Computed values

| Crystal | System | Theory | Remark | Result |
|---|---|---|---|---|
| baddeleyite-type hafnium(IV) oxide | F–Nb complex (F_i–Nb_Hf), ground-state structure at each charge state q | DD-r2SCAN | not checked against measurements | relaxation volume ΔV_rel of the 0 charge state -0.4 Å3; formation energy sensitivity to equibiaxial tensile strain in the (001) plane for the defect with charge 0, ∂E_form/∂ε 104 meV/%; formation energy change per unit tensile strain under [100] uniaxial stress, defect charge 0 43 meV/% |
| α-cristobalite SiO2(101) with 4.9 single silanols per nm² | band of the antisymmetric C-H stretch of CH3 bonded to N (the higher in wavenumber of 2 such; 5 modes per cell) at the reacting site after the step O-H* + Mo(NMe2)4 → O-Mo(NMe2)3* + HNMe2, 1.6 nm² cell | r2SCAN+rVV10 | such values missed their lab check in r2SCAN+rVV10; the product may have lower forms | lowest harmonic frequency in the band 3088 cm^-1; harmonic wavenumber of the highest mode in the band 3117 cm^-1 |